the reaction 5 TiF4(g) + 16 Si2Cl6(g) → Ti5Si3(s) + 19 SiCl4(g) + 10 SiCl2F2(g) by CCSD(T) with measured sublimation enthalpies and rev-vdW-DF2's formation energy of the solid → reaction enthalpy at 298 K -10.47 eV
reaction NiCp2(g) + 1/3 (CH3)2NNH2(g) → Ni(s) + 2 CpH(g) + 2/3 HCN(g) by CCSD(T) with measured sublimation enthalpies → reaction enthalpy at 298 K 0.50 eV